Calculated properties

Al4InGaSe6, free-standing 2D crystal; DFT (PBE); formation enthalpy -0.67 eV/atom